First-principles data

hydroxylated wurtzite ZnO(0001) surface with 5.6 OH per nm² in bridge sites, Br atom (in Br3Sn; bonded to Sn, and to Zn of the surface; one of 2 alike) of the adsorbed product of the step O-H* + SnBr4 → O-SnBr3* + HBr, adsorbed at an areal density of 0.92/nm² / r2SCAN on r2SCAN+rVV10 geometries (remark: the slab has an unscreened polarization field; the product may have lower forms) / Bader charge of Br (ground state) -0.60 e / Bader charge of Br (with the core hole, counting its charge) 0.05 e / adsorbate's gain of Bader electrons with the core hole (which overstates the charge transfer) 0.26 / range of the initial-state Br 3d5/2 shifts over the like atoms (highest less lowest) 0.17 eV
AlIr [Pm3̄m], Brᵢ defect, ground-state configuration, Br adjacent to 2 Al and 4 Ir / r²SCAN (remark: the real crystal is probably full of vacancies, unlike this ideal one) / Bader charge of Br -0.74 e / Bader volume of Br 15.6 Å³